Simulation summary

DFT-PBEsol predicts that orthorhombic Ti₅C₂N₃ in No. 71 has a bulk modulus of 288 GPa.
DFT (r2SCAN) gives tetragonal MgHgPb₂As₄ in No. 82 (on the lattice of MgHgSn2As4) a bulk modulus of 62 GPa.
DFT (LDA) predicts that orthorhombic RhAgCu₂ in No. 25 (remark: doubtful: it includes the strain energy of another functional's geometry) has a formation energy of 0.18 eV per atom.
DFT-PBEsol gives tetragonal LaVNO in No. 123 a density of states within about 0.4 eV of the Fermi level of 0.584 states/eV per atom and a largest spin moment on one atom of 2.272 μB.
PBEsol+DMFT gives tetragonal Zr₃MoCN₃ in No. 123 a largest lasting moment of a d shell in the paramagnet of 0.352 μB, a largest instantaneous moment of a d shell of 1.736 μB and a mass enhancement of the quasiparticles of 1.186.
DFT (r2SCAN) predicts that CsCl-type PdIn (+1.2% biaxial strain in the (110) plane) has a density of 10.38 g/cm³, a mean distance to the nearest neighbour of 2.820 Å, a shortest distance from In to its first shell of neighbours of 2.820 Å, a longest distance from In to its first shell of neighbours of 2.867 Å and a strain normal to the (110) plane of -1.312 %.
hybrid DFT (HSE06) predicts that Sc2Se3 in Fddd (+1% biaxial strain in the (001) plane) has a longest distance from Se to its first shell of neighbours of 2.747 Å and a strain normal to the (001) plane of -0.468 %.
SCAN+rVV10 gives tetragonal FeRh₂Ga in No. 123 (remark: doubtful: it includes the strain energy of another functional's geometry) a formation energy of -0.53 eV per atom.
MACE-MPA-0 (machine-learned potential) gives rhombohedral SiGe₈C in No. 160 a volume of 20.8 Å³ per atom.
G0W0+BSE gives triclinic C₈H₉NOS in No. 2 (at 1.5 GPa) a binding energy of the lowest direct exciton of 1.766 eV, an energy of the lowest bright exciton of 4.844 eV and a refractive index at 589 nm with excitons of 1.865.
WC predicts that cubic Hg₃PbTe₄ in No. 215 has a hole mass (harmonic mean over directions) of 0.955 m_e.
DFT-PBEsol gives tetragonal BaTi₂SnO₆ in No. 123 a volume of 12.2 Å³ per atom.
DFT-PBEsol predicts that tetragonal WPt₄ in No. 87 has a bulk modulus of 308 GPa.
hybrid DFT (HSE06) predicts that Hg2SSe in R3m (R3m order with 12% unlike pairs) has a calculated band gap of 0.00 eV.
rVV10 predicts that triclinic C₁₇H₂₂B₁₀ in No. 2 (at 1.5 GPa) (remark: doubtful) has an electron effective mass of 3.50 electron masses.
PET-OMat-S (machine-learned potential) predicts that a two-dimensional crystal of WMoS₃Se (+2% uniaxial strain in its plane, at right angles to a shortest lattice vector, other dimensions held) (remark: without LO-TO splitting) has a highest zone-center phonon of 425 cm⁻¹.
DFT-PBEsol predicts that LiRuPb2O6 in I4/m has a calculated band gap of 0.00 eV.
hybrid DFT (HSE06) predicts that a two-dimensional crystal of Nb₂S₂SeTe has a calculated band gap of 0.00 eV.
DFT (r2SCAN) predicts that KNp2Te6 in Immm (+3% biaxial strain in the (001) plane) has a volume of 36.7 Å³ per atom.
DFT-PBEsol gives CoAsO4 in Pnc2 (remark: doubtful: it includes the strain energy of another functional's geometry) a formation energy of -1.11 eV per atom.
BLYP gives monoclinic Cd₃SbBr₃ in No. 6 a calculated smallest direct gap of 0.399 eV.
DFT-PBEsol gives monoclinic Nb₂V₂B₃ in No. 12 (remark: without LO-TO splitting) a highest zone-center phonon of 688 cm⁻¹.
HSE06@PBE gives trigonal HfSn₄Se₁₀ in No. 164 (+0.75% biaxial strain in the (0001) plane) a calculated band gap of 1.20 eV.
hybrid DFT (HSE06) gives monoclinic NiAlCl₆ in No. 12 (+3% biaxial strain in the (100) plane) a magnetic moment of 0.12 μB per atom.